First-principles data

[GGA-PBEsol] anatase TiO2 with 4 interstitial H and 1 Ti vacancy in 8 formula units, lowest-energy configuration found, zero stress, space group P1, axes of the ideal anatase cell with a ≤ b (remark: the same calculation in r2SCAN+rVV10 missed its lab check): soft-mode wavenumber along a = 262 cm^-1, soft-mode frequency (E ∥ b) = 138 cm^-1, frequency of the soft mode polarized along c = 283 cm^-1, fractional soft-mode contribution to ε_ion along a = 0.11, soft-mode fraction of the ionic dielectric constant along b = 0.17, soft-mode fraction of the ionic dielectric constant along c = 0.10
[r2SCAN+rVV10] perovskite-phase CaHfO3, (110) film, biaxial ε∥ = +2%, SG Pnma, pc axes a ≤ b (remark: this method missed its lab check; r2SCAN+rVV10 missed a lab check of how strain shifts anatase's soft mode): soft-mode wavenumber along a = 184 cm^-1, soft-mode frequency (E ∥ b) = 184 cm^-1, frequency of the soft mode polarized along c = 88 cm^-1, fractional soft-mode contribution to ε_ion along a = 0.16, soft-mode fraction of the ionic dielectric constant along b = 0.16, soft-mode fraction of the ionic dielectric constant along c = 0.33
[GGA-PBEsol] Zr-substituted rutile TiO2 (6 Zr_Ti per 8-f.u. cell), single SQS, zero stress, space group Cm, ideal rutile axes with a ≤ b (remark: the same calculation in r2SCAN+rVV10 missed its lab check; the cell is polar, so this may be a frozen ferroelectric's response; undoped rutile TiO2 comes out much too soft): soft-mode wavenumber along a = 160 cm^-1, soft-mode frequency (E ∥ b) = 160 cm^-1, frequency of the soft mode polarized along c = 175 cm^-1, fractional soft-mode contribution to ε_ion along a = 0.38, soft-mode fraction of the ionic dielectric constant along b = 0.38, soft-mode fraction of the ionic dielectric constant along c = 0.12
[r2SCAN+rVV10] erbium-doped TiO2 anatase (2 Er in place of titanium and 1 vacant oxygen site in 16 formula units), lowest-energy configuration found, zero stress, space group P1, axes of the ideal anatase cell with a ≤ b (remark: this method missed its lab check; the anatase cell is probably only metastable; functionals disagree on whether it's polar; the cell is polar, so this may be a frozen ferroelectric's response): soft-mode wavenumber along a = 252 cm^-1, soft-mode frequency (E ∥ b) = 244 cm^-1, frequency of the soft mode polarized along c = 339 cm^-1, fractional soft-mode contribution to ε_ion along a = 0.27, soft-mode fraction of the ionic dielectric constant along b = 0.26, soft-mode fraction of the ionic dielectric constant along c = 0.09